DFT results

compound  case  theory  remark  Ta 4f7/2 core-level shift with respect to the substrate line [eV]
TaN(100) (cubic, clean, distorted)  surface Ta atom (bonded to 5 N, and to N of the adsorbate; 0.5 Å below the adsorbate-free surface's top heavy atom) beside reacted SiMe3(NHSiMe3) (split into C3H10NSi (on Ta) and C3H9Si (on Ta)), adsorbed at an areal density of 0.65/nm²  PBEsol ΔSCF on r²SCAN+rVV10 geometries  its lab check passed, but had no case like this; the thin slab distorts; the surface is metastable, as it has a lower form; the slab is probably too thin, so it may be 0.4 eV off; other products may be lower  -0.01